Simulation summary

* Ca$_{5}$Ir$_{3}$S$_{6}$O$_{6}$ [P$\bar{6}$2m]: optB88-vdW (remark: doubtful: it includes the strain energy of another functional's geometry) formation energy referenced to the P$\bar{6}$2m phases of Ca$_{5}$Ir$_{3}$O$_{12}$ and Ca$_{5}$Ir$_{3}$S$_{12}$ 288.1 meV per atom